DFT results

Crystal & Symmetry & Method & Formation energy from the elements [eV atom⁻¹] \\
\hline
PbHg$_6$Al$_8$Te$_{20}$ & P1 & r2SCAN+rVV10 & -0.38 \\